{"formula": "clean monoclinic ZrO2(-111) surface", "case": "surface Zr atom (bonded to 6 O, and to Cl of the adsorbate; 0.9 Å below the adsorbate-free surface's top heavy atom; one of 2 alike) beside intact adsorbed SiCl4, adsorbed at a surface density of 0.75 × 10¹⁴ per cm²", "xc": "HSE06 ΔSCF on r2SCAN+rVV10 geometries", "remark": "its lab check passed, but had no case like this; at best metastable, as a reacted form is lower; less sure for a transition metal in a compound", "Zr 3d5/2 BE shift from the substrate signal [eV]": 0.13}